First-principles data

## orthorhombic CoFe intermetallic [Imma], (010) slab, 7.9-Å-thick slab
PBEsol results
work function: 4.9 eV

## tetragonal hafnium titanium oxide HfTiO₄ [P-42₁m], (100) slab, 9.5-Å-thick slab
LAK results
electron affinity: 4.6 eV

## monoclinic barium zinc oxide Ba₂ZnO₃ [C2/c], (001) slab, 18.7-Å-thick slab
LDA results
remark: doubtful: it includes the strain energy of another functional's geometry
surface energy: 1.1 J/m²

## trigonal tantalum tungsten molybdenum phosphide TaWMoP₃ [P3m1], neutral P vacancy (next to 3 Mo and 3 Ta), relative to the pure elements, supercell of 24 atoms
r2SCAN results
defect formation energy: 3.6 eV

## rhombohedral In₂TeSe [R3m], atomically thin sheet, layer count 3
PBE+D3(BJ) results
calculated band gap: 0.6 eV

## trigonal Hf₆S₆Te₅Se [P31m]
PBE+D3(BJ) results
density of states within about 0.4 eV of the Fermi level: 0.256 states/eV per atom
energy of mixing from HfSSe and HfSTe in the P-3m1 structure: 2.126 meV/atom

## orthorhombic CaGa intermetallic [Cmcm], (100) slab, 3.9-Å-thick slab
PBEsol results
work function: 2.3 eV

## orthorhombic NiAl₃ intermetallic [Cmmm], Pd incorporated on the Ni sublattice, doped with 12.5% palladium
PBEsol results
density of states within about 0.4 eV of the Fermi level: 0.419 states/eV per atom